formula	symmetry	case	method	remark	isotropic hyperfine coupling constant of ¹⁷⁷Hf [MHz]	dipolar ¹⁷⁷Hf hyperfine coupling constant T (A∥ = a_iso + 2T) [MHz]
monoclinic HfO2	P2_1/c	La incorporated on the Hf sublattice complexed with the O vacancy, charge 0, spin 1/2, on the O site with 3 Hf at a mean 2.08 Å, about C1 symmetry, nucleus: Hf with 6 O at 2.06 to 2.17 Å, with the most spin	DD-PBE0 on HSE06 geometries	hardly checked against measurements for such a metal; the orbital term is left out, and may be large; the isotropic part lacks core polarization	162	12.6
zircon-type HfSiO4	-	O vacancy, charge -3, spin 1/2, about Cs symmetry, nucleus: Hf with 7 O at 2.09 to 2.38 Å and 1 Hf at 3.06 Å, 3.06 Å from the atom with the most spin	DD-PBE0 on HSE06 geometries	hardly checked against measurements for such a metal; the state is in doubt; the orbital term is left out, and may be large; the isotropic part lacks core polarization	-21.6	-2.02
ordered Hf0.5Zr0.5O2	Pc	Sb incorporated on the Hf sublattice, polar orthorhombic phase, Hf and Zr in alternate (001) planes, charge -2, spin 1/2, about C1 symmetry, nucleus: Hf with 7 O at 2.01 to 2.22 Å, 3.44 Å from the atom with the most spin	DD-PBE0 on HSE06 geometries	hardly checked against measurements for such a metal; this charge is never the stable one; a lower, rearranged state exists; the isotropic part lacks core polarization	14.2	-0.75